First-principles data

Mn₂Rh₂S₅ [R3m] was studied in r²SCAN+rVV10, where its calculated band gap Eg equals 0.23 eV.
Within DFT (r2SCAN), BaCo₈RuSi₄ [I4/mcm] is found to have a calculated band gap Eg of 0.00 eV.
Within hybrid DFT (HSE06), Bi₂Sb₂Te₃ [R3̄m] is found to have a calculated band gap Eg of 0.00 eV.
Sn₂O [P4₂/mcm] was studied in r²SCAN+rVV10, where its calculated band gap Eg equals 0.00 eV.
Within hybrid DFT (HSE06), Mn3AgAsTe2 [P4/nmm] is found to have a calculated band gap Eg of 1.45 eV.
PdTiS₂ [P4/mmm] was studied in r²SCAN+rVV10, where its calculated band gap Eg equals 0.00 eV.
Within r²SCAN+rVV10, NaBF₄ [P4/nmm] is found to have a calculated band gap Eg of 7.51 eV.
Within r²SCAN+U, BeMn3O4 [Pmn21] is found to have a calculated band gap Eg of 1.76 eV.